Calculations on HfTiSi (space group P-62m) with mBEEF yield an average volume per atom of 16.8 Å³/atom.

Calculations on CaLaAlGaSi2 (space group C2/m) with DFT (PBEsol) yield an average volume per atom of 21.6 Å³/atom.